Computed values

tellurium (Pm-3m, cubic), substitutional antimony atom, sublattice concentration 1/64 by DFT-r2SCAN → a-axis lattice constant 3.190 Å, mean dopant–neighbour distance over the 6 closest atoms 3.106 Å, ΔV/V (per-atom volumes) -0.039 %
zinc-blende gallium antimonide (F-43m, cubic), gallium-site silver, 3.7% Ag substitution by DFT-r2SCAN → a-axis lattice constant 6.135 Å, mean dopant–neighbour distance over the 4 closest atoms 2.678 Å, ΔV/V (per-atom volumes) 0.143 %
Cu2Ag3Co(11-20) (P3m1, trigonal), thickness t = 4.1 Å by DFT-r2SCAN → mean NN distance 2.524 Å, slab thickness between the outermost nuclei 2.894 Å, smallest interatomic separation 2.083 Å
Al2AgSrSi(010) (Imm2, orthorhombic), thickness t = 8.8 Å by HSE12s → computed E_gap 0.00 eV
GaZnIr (P-62m, hexagonal) by DFT-HSE06 → mean density of states in a window of roughly ±0.2 eV centred on EF 0.295 states/eV per atom
AlPSe3 (C2/m, monoclinic), neutral selenium-site vacancy (next to 2 Al and 1 P), 30-atom supercell by rVV10 (remark: doubtful: the moment doesn't fit the electron count, so bands are partly filled on this k-mesh) → computed largest spacing between adjacent energy levels near the Fermi level 0.413 eV, computed energy separation between the highest filled and lowest empty states 0.000 eV
Al3Ga7(100) (C2/m, monoclinic), thickness t = 22.2 Å by DFT-HSE06 (remark: doubtful) → mean density of states in a window of roughly ±0.2 eV centred on EF 0.307 states/eV per atom
TiPtTe4 (P-3m1), neutral Ti vacancy, 24-atom cell by r2SCAN+D3(BJ) → average outward relaxation of the first-neighbor shell around the defect -0.018 Å, displacement d_max of the most displaced host atom 0.081 Å
SrLiAs(010) (Pnma, orthorhombic), thickness t = 4.5 Å by DFT-r2SCAN → ionisation energy 3.05 eV
GaPt6Ba2Ge (R-3m, rhombohedral), barium-site potassium, sublattice concentration 1/6 by r2SCAN+SOC (remark: doubtful: it includes the strain energy of another functional's geometry) → substitution energy E_sub 1.81 eV
Sn5PbTe6 (C2/m, monoclinic) by DFT (LDA) (remark: doubtful: it includes the strain energy of another functional's geometry) → enthalpy of formation -0.28 eV per atom
Y2PtTe (R3m), (11-20) surface, 6.2 Å film by DFT-r2SCAN → E_surf 1.06 J/m2
AuGdBaSe3 (Cmcm, orthorhombic), neutral gold-site vacancy, 36-atom supercell by optPBE-vdW (remark: doubtful) → net μ_spin per cell 41.25 μB, maximum spin magnetic moment on a single atom 6.728 μB
ZnCu4Ni4(001) (I4/mmm, tetragonal), thickness t = 5.3 Å by DFT-HSE06 → E_vac − EF 4.79 eV
Sn2Al3RhLa3(10-10) (P-62m, hexagonal), thickness t = 6.4 Å by DFT-PBEsol → E_surf 0.97 J/m2
VCr (Fd-3m), (111) surface, 16.6 Å film by SevenNet-0 (machine-learned potential) → E_surf 3.13 J/m2
β′-molybdenum(VI) oxide, molybdenum-site cobalt (site 1 of 2), sublattice concentration 1/8 by DFT-PBEsol (remark: doubtful: the cell isn't fully relaxed) → net μ_spin per cell 3 μB, maximum spin magnetic moment on a single atom 1.312 μB
BaFeTeO6 (P312) by DFT-PBEsol (remark: doubtful) → atomic volume 14.3 Å³ per atom
Ti2TaSi5Ge (P1) by WC → mean density of states in a window of roughly ±0.4 eV centred on EF 0.323 states/eV per atom
WMg2SrN4 (Pmn21, orthorhombic) by r2SCAN0 → computed largest spacing between adjacent energy levels near the Fermi level 4.906 eV, computed energy separation between the highest filled and lowest empty states 4.906 eV
Zn2CaRb2Se4 (C2/m, monoclinic), neutral interstitial zinc, 36-atom cell, chemical potentials of the pure elements by DFT-r2SCAN → ΔEf 2.09 eV
AlFeMn (P4/nmm, tetragonal) by PET-OMat-S (machine-learned potential) (remark: without LO-TO splitting) → highest optical phonon frequency at Γ 347 cm⁻¹
AlCuCoTa(110) (P4mm, tetragonal), thickness t = 8.0 Å by MACE-MPA-0 (machine-learned potential) → E_surf 1.79 J/m2
PdTaTe5 (Cmcm, orthorhombic), 2D form, 1L nanosheet by HSE06+D3(BJ) → mean density of states in a window of roughly ±0.2 eV centred on EF 0.257 states/eV per atom